Calculated properties

formula & symmetry & method & result \\
\hline
TlCeCoS$_3$ & P2$_1$/m, no. 11 & r²SCAN+rVV10 & N(E$_F$) with SOC 1.15 per eV per atom \\
K$_2$ScPuS$_4$ & P2/m, no. 10 & r²SCAN+rVV10 & computed lowest direct bandgap 0.92 eV; computed band gap in the presence of spin-orbit coupling 0.74 eV \\
Ca$_4$Ti$_4$O$_{11}$ & Pm, no. 6 & DFT-HSE06 & magnitude of the largest Ti magnetic moment within atomic spheres 0.27 μB \\
Li$_4$TlSbO$_6$ & C2/m, no. 12 & DFT-r2SCAN & valence-band separation E$_{v1}$ − E$_{v2}$ 0.33 eV \\
Li$_2$CaTa$_2$O$_7$ & I4/mmm, no. 139 & DFT-r2SCAN & hole effective mass m$_h$* in the (001) plane 2.3 m0; m$_h$* (∥ c) 5.5 m0 \\
Ti$_4$AuIn & Cmmm, no. 65 & DFT-r2SCAN & plasma frequency ω$_p$ 3.23 eV; Fermi-surface rms average of v$_F$ 3.35 ×10⁵ m/s; ρ$_{0λ}$ product 17.6 ×10⁻¹⁶ Ω m²; ω$_p$,min 3.15 eV; largest intraband plasma frequency 3.32 eV; ρλ along the most favorable axis 15.5 ×10⁻¹⁶ Ω m² \\
MgCo3MnO8 & C2 & r²SCAN+U & energy offset ΔE to the next same-spin valence band 0.03 eV \\
C$_{16}$H$_{10}$HgN$_4$O$_2$ & P$\bar{1}$, no. 2 & r²SCAN+rVV10 & enthalpy of formation -0.06 eV/atom \\